DFT results

a near-interface As dangling bond back-bonded to one Al, one Ga and one In in Al2O3/As-terminated In0.5Ga0.5As(001) (1.1 Å into the In0.5Ga0.5As from interface 1, the upper As-terminated (001) face of In0.5Ga0.5As against Al2O3, total charge -1, reaction: As-H + H in a bond of the channel → bare As + H2) was studied in r²SCAN (remark: one path at one site in one model; the bonds that change differ from those named; the H2 is bound to the site; the end is hardly a minimum; not checked against measurements), where its energy of the final state relative to the neutral dangling bond alone, H2 in the gas and an electron at the conduction edge of In0.5Ga0.5As equals 0.68 eV.